DFT results

With GGA-PBEsol, we obtain for cubic Sr2HfTiO6 (space group No. 225) a modulus of rigidity (Hill average) of 106.5 GPa, a VRH-averaged elastic modulus E of 267.1 GPa, a Voigt-Reuss-Hill Poisson ratio ν_VRH of 0.254, a longitudinal wave velocity of the polycrystalline aggregate of 7.060 km/s, a transverse elastic wave velocity in the polycrystal of 4.055 km/s and a ΘD (elastic) of 573.9 K. Calculations on rhombohedral Ga2Al2As3Sb (space group No. 160) with GGA-PBEsol yield a cell length a of 4.091 angstrom and a unit-cell edge length c of 40.15 angstrom. With GGA-PBEsol, we obtain for tetragonal CaIn (space group No. 139) a cell length a of 7.251 angstrom, a unit-cell edge length c of 8.308 angstrom, a ρ_calc of 4.710 g/cm3, a mean nearest-neighbour (NN) spacing of 3.246 angstrom and a shortest interatomic distance d_min of 3.185 angstrom. Calculations on Ga2Al4SbPAs4 (space group C222) with GGA-PBE yield a bulk modulus B0 of 64 GPa. Calculations on an As_Se center (site 1 of 2) in epsilon-indium monoselenide (6.25% As) with PBE+D3(BJ) (remark: doubtful: the moment doesn't fit the electron count, so bands are partly filled on this k-mesh) yield a net magnetic moment of the simulation cell (spin only) of 0.556 μB and a largest atomic spin magnetic moment of 0.050 μB. With GGA-PBEsol, we obtain for a (110)-oriented slab of NiPt (about 12 Å thick ({100} on the underlying cubic axes), with Cu for the outermost Pt) an electron work function of 4.8 eV. Calculations on the (110) surface of MoGeSi (space group I4mm) (6.9 Å film) with GGA-PBEsol yield a mean nearest-neighbour (NN) spacing of 2.566 angstrom, an extent of the slab's atomic coordinates along the surface normal of 4.827 angstrom and a shortest interatomic distance d_min of 2.512 angstrom. Calculations on LaCo2Ge2 (space group I4/mmm) with GGA-PBEsol yield a volume per atom of 17 A^3/atom. With GGA-PBE, we obtain for a F_N center (next to 3 Nb and 3 Ta) in monoclinic TaNb2N3 (space group No. 11) (16.7% F) a density of electronic states g(E) within roughly 0.4 eV on either side of the Fermi level of 0.427 states/eV per atom. Calculations on C substituting for N in ScIn3N4 (space group P-43m) (1 in 16) with LDA (remark: doubtful: it includes the strain energy of another functional's geometry) yield an energy of substitution of 4.2 eV. With GGA-PBE, we obtain for trigonal RhCo2 (space group No. 164) a volume per atom of 12 A^3/atom. With GGA-PBEsol, we obtain for rhombohedral CdZnAl3GaO8 (space group No. 160) a volume per atom of 10 A^3/atom.